First-principles data

At the DFT (PBEsol) level, ZnPdMg4 (100) (C2/m) (t_film = 20.1 Å) shows a D(E) averaged from about 0.2 eV below to about 0.2 eV above EF of 0.334 states/eV per atom.